Simulation summary

We ran PBE0-D3(BJ) on r²SCAN+rVV10 geometries on one Xe atom in SiO2 glass (in the ring of 9 Si and 9 O forming one cell's limiting constriction, whose centre lies 2.59 Å from the nearest atom of the undistorted network, shortest contact 2.93 Å for Xe···O) (remark: not checked against measurements; a learned potential made the glass) and found that its overall permeation barrier along the optimal minimum-energy path (MEP) through the glass, referenced to the isolated gas species is 0.65 eV and its diffusion barrier (highest point on the lowest-barrier path through the glass, relative to the lowest-energy site) is 1.10 eV.
When one Ne atom in a-BN (sp²) (in the ring of 8 B and 8 N forming one cell's limiting constriction, whose centre lies 2.15 Å from the nearest atom of the undistorted network, shortest contact 2.33 Å for Ne···N) is calculated with PBE0-D3(BJ) on r²SCAN+rVV10 geometries (remark: not checked against measurements; the glass is a bond-switching model), the overall permeation barrier along the optimal minimum-energy path (MEP) through the glass, referenced to the isolated gas species is 0.75 eV and the diffusion barrier (highest point on the lowest-barrier path through the glass, relative to the lowest-energy site) is 0.76 eV.
We ran PBE0-D3(BJ) on r²SCAN+rVV10 geometries on one HF molecule in Si30C10O55H30 model of organosilicate glass (SiCOH) with a methyl-to-silicon ratio of 1:3 (one supercell's bottleneck, ring window of 10 Si + 10 O atoms, centered 2.62 Å from the nearest atom of the guest-free host, minimum contact distance d(H–H) = 2.14 Å) (remark: not checked against measurements; the glass is a bond-switching model) and found that its overall permeation barrier along the optimal minimum-energy path (MEP) through the glass, referenced to the isolated gas species is -0.13 eV and its diffusion barrier (highest point on the lowest-barrier path through the glass, relative to the lowest-energy site) is 0.34 eV.
When one Ar atom in OSG network (SiCOH) of composition Si27C18O45H54 with 1.5 silicon atoms per CH3 group (at one supercell's bottleneck, with a closest Ar–H contact of 2.60 Å and its centre 1.54 Å from the nearest atom of the empty host) is calculated with PBE0-D3(BJ) on r²SCAN+rVV10 geometries (remark: not checked against measurements; the glass is a bond-switching model), the overall permeation barrier along the optimal minimum-energy path (MEP) through the glass, referenced to the isolated gas species is 0.33 eV and the diffusion barrier (highest point on the lowest-barrier path through the glass, relative to the lowest-energy site) is 0.53 eV.
We ran r²SCAN+rVV10 on one N2 molecule in amorphous Si28B24N54C8H10 cell representing SiBCN with 8 at.% H (remark: not checked against measurements; the glass is a bond-switching model; for the intact gas, which may also react with the glass; in some cells what the saddle joins is unconfirmed, or the top is approximate, as no saddle converged, or counted from a lower form of the glass) and found that its median Ea for permeation (highest transition state on the easiest route through the glass vs. the free gas, n = 5 cells) is 1.29 eV and its gas permeation activation barrier with zero-point vibrational energy (free gas to the highest point on the easiest path through the amorphous matrix, median for 5 cells) is 1.35 eV.
We ran r²SCAN on r²SCAN+rVV10 geometries on one Ar atom in hydrogenated amorphous silicon, with 10% H (modelled as H12Si108) (at one cell's bottleneck, in a ring of 11 Si atoms, centred 0.77 Å from the nearest atom of the undisturbed glass, closest contact Ar to H 2.27 Å) (remark: not checked against measurements; a learned potential made the glass) and found that its overall permeation barrier along the optimal minimum-energy path (MEP) through the glass, referenced to the isolated gas species is 3.22 eV and its diffusion barrier (highest point on the lowest-barrier path through the glass, relative to the lowest-energy site) is 2.41 eV.
When one CH4 molecule in hydrogenated amorphous SiCN with 39 atomic percent hydrogen (simulated as Si36N22C28H54) (diffusion bottleneck in a single cell, its center 2.11 Å from the closest atom of the guest-free glass, closest contact d(H···H) = 1.95 Å) is calculated with r²SCAN+rVV10 (remark: not checked against measurements; the glass is a bond-switching model), the overall permeation barrier along the optimal minimum-energy path (MEP) through the glass, referenced to the isolated gas species is 0.21 eV, the diffusion barrier (highest point on the lowest-barrier path through the glass, relative to the lowest-energy site) is 0.53 eV and the zero-point energy correction to the permeation barrier is 0.06 eV.
We ran PBE0-D3(BJ) on r²SCAN+rVV10 geometries on one HF molecule in low-k organosilicate glass (SiCOH) with a 1:1 CH3:Si ratio (Si22C22O33H66 supercell) (diffusion bottleneck in a single cell, its center 1.59 Å from the closest atom of the guest-free glass, closest contact d(H···H) = 1.98 Å) (remark: not checked against measurements; the glass is a bond-switching model) and found that its overall permeation barrier along the optimal minimum-energy path (MEP) through the glass, referenced to the isolated gas species is 0.06 eV and its diffusion barrier (highest point on the lowest-barrier path through the glass, relative to the lowest-energy site) is 0.50 eV.
We ran rev-vdW-DF2 on r²SCAN+rVV10 geometries on one H2 molecule in borosilicate glass with an atomic ratio B:Si = 4:15 (modeled as Si30B8O72) (at the migration bottleneck of one glass model, inside a ring with 6 Si, 2 B and 8 O members, centred 2.05 Å from the nearest atom before gas insertion, tightest contact 2.11 Å from guest H to host O) (remark: not checked against measurements; the glass is a bond-switching model) and found that its overall permeation barrier along the optimal minimum-energy path (MEP) through the glass, referenced to the isolated gas species is 0.45 eV and its diffusion barrier (highest point on the lowest-barrier path through the glass, relative to the lowest-energy site) is 0.60 eV.
When one CH4 molecule in borophosphosilicate glass (Si28B6P4O75, B:P:Si = 3:2:14) (bottleneck in one cell, ring of 5 Si + 1 B + 1 P + 7 O, center 1.93 Å from the closest atom of the pristine glass, closest contact d(H–O) = 2.10 Å) is calculated with PBE0-D3(BJ) on r²SCAN+rVV10 geometries (remark: not checked against measurements; the glass is a bond-switching model), the overall permeation barrier along the optimal minimum-energy path (MEP) through the glass, referenced to the isolated gas species is 1.31 eV and the diffusion barrier (highest point on the lowest-barrier path through the glass, relative to the lowest-energy site) is 1.51 eV.
When one H2 molecule in amorphous MgSiO3 (at one cell's bottleneck, in a ring of 3 Mg, 3 Si and 6 O atoms, centred 1.1 Å from the nearest atom of the undisturbed glass, closest contact H to O 1.69 Å) is calculated with r²SCAN+rVV10 (remark: not checked against measurements; a learned potential made the glass; bonds of the glass change), the overall permeation barrier along the optimal minimum-energy path (MEP) through the glass, referenced to the isolated gas species is 1.32 eV, the diffusion barrier (highest point on the lowest-barrier path through the glass, relative to the lowest-energy site) is 1.29 eV and the zero-point energy correction to the permeation barrier is 0.18 eV.
When one He atom in amorphous Ta2O5 (at one cell's bottleneck, in a ring of 5 Ta and 5 O atoms, centred 1.84 Å from the nearest atom of the undisturbed glass, closest contact He to O 2.37 Å) is calculated with r²SCAN on r²SCAN+rVV10 geometries (remark: not checked against measurements; a learned potential made the glass), the overall permeation barrier along the optimal minimum-energy path (MEP) through the glass, referenced to the isolated gas species is 0.36 eV and the diffusion barrier (highest point on the lowest-barrier path through the glass, relative to the lowest-energy site) is 0.34 eV.
When one N2 molecule in amorphous Si40O40N18C10H14 cell representing SiOCN with 11 at.% H (at one cell's bottleneck, in a ring of 9 Si, 2 C, 4 N and 3 O atoms, centred 1.93 Å from the nearest atom of the undisturbed glass, closest contact N to H 2.42 Å) is calculated with PBE0-D3(BJ) on r²SCAN+rVV10 geometries (remark: not checked against measurements; the glass is a bond-switching model; for the intact gas, which may also react with the glass), the overall permeation barrier along the optimal minimum-energy path (MEP) through the glass, referenced to the isolated gas species is 1.04 eV and the diffusion barrier (highest point on the lowest-barrier path through the glass, relative to the lowest-energy site) is 1.38 eV.
We ran rev-vdW-DF2 on r²SCAN+rVV10 geometries on one CO molecule in hydrogenated amorphous SiCN with 21 atomic percent hydrogen (simulated as Si46N32C26H28) (at one supercell's bottleneck, with a closest C–H contact of 1.96 Å and its centre 1.66 Å from the nearest atom of the empty host) (remark: not checked against measurements; the glass is a bond-switching model; for the intact gas, which may also react with the glass; the gas reacts beyond the saddle) and found that its overall permeation barrier along the optimal minimum-energy path (MEP) through the glass, referenced to the isolated gas species is 1.51 eV and its diffusion barrier (highest point on the lowest-barrier path through the glass, relative to the lowest-energy site) is 1.82 eV.
When one H2 molecule in non-crystalline SiOₓ of composition x = 1.75 (Si40O70 cell) (in the ring of 8 Si and 7 O forming one cell's limiting constriction, whose centre lies 2.19 Å from the nearest atom of the undistorted network, shortest contact 2.22 Å for H···O) is calculated with PBE0-D3(BJ) on r²SCAN+rVV10 geometries (remark: not checked against measurements; the glass is a bond-switching model), the overall permeation barrier along the optimal minimum-energy path (MEP) through the glass, referenced to the isolated gas species is 0.34 eV and the diffusion barrier (highest point on the lowest-barrier path through the glass, relative to the lowest-energy site) is 0.49 eV.
When one He atom in amorphous organosilicate dielectric (SiCOH) with a CH2 bridge fraction of 0.25 (model composition Si32C16O48H32) (at the migration bottleneck of one glass model, inside a ring with 7 Si, 1 C and 6 O members, centred 2.03 Å from the nearest atom before gas insertion, tightest contact 2.25 Å from guest He to host O) is calculated with r²SCAN on r²SCAN+rVV10 geometries (remark: not checked against measurements; the glass is a bond-switching model), the overall permeation barrier along the optimal minimum-energy path (MEP) through the glass, referenced to the isolated gas species is 0.38 eV and the diffusion barrier (highest point on the lowest-barrier path through the glass, relative to the lowest-energy site) is 0.39 eV.
When one Kr atom in Si40C44H60 model of a-SiC:H at 42 at% H (at one supercell's bottleneck, with a closest Kr–H contact of 2.28 Å and its centre 1.42 Å from the nearest atom of the empty host) is calculated with r²SCAN+rVV10 (remark: not checked against measurements; the glass is a bond-switching model), the overall permeation barrier along the optimal minimum-energy path (MEP) through the glass, referenced to the isolated gas species is 3.14 eV, the diffusion barrier (highest point on the lowest-barrier path through the glass, relative to the lowest-energy site) is 2.49 eV and the zero-point energy correction to the permeation barrier is 0.02 eV.
We ran rev-vdW-DF2 on r²SCAN+rVV10 geometries on one HF molecule in 7 at.% F-doped silica glass (SiOF) modeled as Si36F8O68 (in the ring of 8 Si and 8 O forming one cell's limiting constriction, whose centre lies 2.23 Å from the nearest atom of the undistorted network, shortest contact 1.76 Å for H···O) (remark: not checked against measurements; the glass is a bond-switching model) and found that its overall permeation barrier along the optimal minimum-energy path (MEP) through the glass, referenced to the isolated gas species is -0.01 eV and its diffusion barrier (highest point on the lowest-barrier path through the glass, relative to the lowest-energy site) is 0.36 eV.
When one Ar atom in hydrogenated amorphous silicon nitride (SiN:H) with 20% H (modelled as Si44N62H26) (at one cell's bottleneck, in a ring of 9 Si and 9 N atoms, centred 1.69 Å from the nearest atom of the undisturbed glass, closest contact Ar to H 2.23 Å) is calculated with r²SCAN+rVV10 (remark: not checked against measurements; the glass is a bond-switching model), the overall permeation barrier along the optimal minimum-energy path (MEP) through the glass, referenced to the isolated gas species is 1.58 eV, the diffusion barrier (highest point on the lowest-barrier path through the glass, relative to the lowest-energy site) is 1.89 eV and the zero-point energy correction to the permeation barrier is 0.03 eV.
When one Ar atom in AlN glass (in the ring of 5 Al and 5 N forming one cell's limiting constriction, whose centre lies 1.68 Å from the nearest atom of the undistorted network, shortest contact 2.36 Å for Ar···N) is calculated with rev-vdW-DF2 on r²SCAN+rVV10 geometries (remark: not checked against measurements; a learned potential made the glass; bonds of the glass change; a lower path may be missing), the overall permeation barrier along the optimal minimum-energy path (MEP) through the glass, referenced to the isolated gas species is 7.36 eV and the diffusion barrier (highest point on the lowest-barrier path through the glass, relative to the lowest-energy site) is 4.03 eV.
When one HCl molecule in hydrogenated amorphous carbon (a-C:H) with 36% H (modelled as C96H54) (at one cell's bottleneck, in a ring of 27 C atoms, centred 1.48 Å from the nearest atom of the undisturbed glass, closest contact H to C 1.45 Å) is calculated with PBE0-D3(BJ) on r²SCAN+rVV10 geometries (remark: not checked against measurements; the glass is a bond-switching model; for the intact gas, which may also react with the glass), the overall permeation barrier along the optimal minimum-energy path (MEP) through the glass, referenced to the isolated gas species is 3.40 eV and the diffusion barrier (highest point on the lowest-barrier path through the glass, relative to the lowest-energy site) is 3.84 eV.
We ran rev-vdW-DF2 on r²SCAN+rVV10 geometries on one N2 molecule in Al2O3 glass (bottleneck in one glass cell, ring composition 5 Al + 5 O, center-to-nearest-atom distance 1.66 Å in the unperturbed host, shortest contact r(N···Al) = 2.02 Å) (remark: not checked against measurements; a learned potential made the glass; bonds of the glass change; for the intact gas, which may also react with the glass; the gas is partly an ion, which semilocal DFT favours; a lower path may be missing) and found that its overall permeation barrier along the optimal minimum-energy path (MEP) through the glass, referenced to the isolated gas species is 5.02 eV and its diffusion barrier (highest point on the lowest-barrier path through the glass, relative to the lowest-energy site) is 4.11 eV.
We ran rev-vdW-DF2 on r²SCAN+rVV10 geometries on one Ne atom in ZrO2 glass (in the ring of 5 Zr and 5 O forming one cell's limiting constriction, whose centre lies 1.61 Å from the nearest atom of the undistorted network, shortest contact 2.12 Å for Ne···O) (remark: not checked against measurements; a learned potential made the glass; bonds of the glass change) and found that its overall permeation barrier along the optimal minimum-energy path (MEP) through the glass, referenced to the isolated gas species is 3.31 eV and its diffusion barrier (highest point on the lowest-barrier path through the glass, relative to the lowest-energy site) is 2.87 eV.
We ran PBE0-D3(BJ) on r²SCAN+rVV10 geometries on one Ne atom in SiO2 (amorphous, Si:OH = 6:1, model formula Si36O75H6) (one cell's bottleneck, 13 Si/13 O ring, center 1.86 Å from nearest undisplaced glass atom, min. contact Ne–H 2.26 Å) (remark: not checked against measurements; the glass is a bond-switching model; the top is approximate, as no saddle converged) and found that its overall permeation barrier along the optimal minimum-energy path (MEP) through the glass, referenced to the isolated gas species is 0.44 eV and its diffusion barrier (highest point on the lowest-barrier path through the glass, relative to the lowest-energy site) is 0.53 eV.